Formula; Case; Functional; Remark; Ge 3d5/2 BE (vs. E_vac of the adsorbate-free surface, one-point calibration to experiment) [eV]; ΔE_B(Ge 3d5/2) relative to the substrate line [eV]; Ge 3d5/2 XPS shift due to final-state effects, measured from the substrate's own peak [eV]
bare Ge(100) in the p(2×2) buckled-dimer reconstruction; "Ge atom (in Cl2Ge; bonded to 2 Cl, and to Ge of the surface) of reacted GeCl4 (split into Cl2Ge (on Ge) and 2 × Cl (on Ge)), surface coverage 0.78 nm⁻²"; r2SCAN ΔSCF on r2SCAN+rVV10 geometries; "its lab check passed, but had no case like this; a 3p hole stands in for the 3d one; other products may be lower; less sure, as electrons probably drifted into a level that the hole pulls down"; 35.27; 1.47; 0.57